First-principles data

We ran SCAN+rVV10 on Sr3ZnTaNbO9 [P3m1] (remark: doubtful: it includes the strain energy of another functional's geometry) and found that its enthalpy of mixing ΔH_mix from the P-3m1 end members Sr3ZnTa2O9 and Sr3ZnNb2O9 is -0.043 meV per atom.